DFT results

crystal	case	method	remark	result
amorphous SiO2 of low density	one Kr atom, at one cell's bottleneck, in a ring of 9 Si and 9 O atoms, centred 2.58 Å from the nearest atom of the undisturbed glass, closest contact Kr to O 2.88 Å	r2SCAN+rVV10	not checked against measurements; the glass is a bond-switching model	barrier to permeation (highest point of the easiest path through the glass, relative to the free gas) 0.19 eV; barrier to diffusion (highest point of the easiest path through the glass, relative to the lowest site) 0.47 eV; zero-point correction to the barrier to permeation 0.01 eV
non-crystalline SiCN hydrogenated to 39 at.% H (cell formula Si36N22C28H54)	one CO molecule, closest guest–host pair C···H at 2.14 Å, in one cell's bottleneck centred 2 Å from the nearest atom of the glass without the guest	PBE0-D3(BJ) on r2SCAN+rVV10 geometries	not checked against measurements; the glass is a bond-switching model; for the intact gas, which may also react with the glass	barrier to permeation (highest point of the easiest path through the glass, relative to the free gas) 0.29 eV; barrier to diffusion (highest point of the easiest path through the glass, relative to the lowest site) 0.50 eV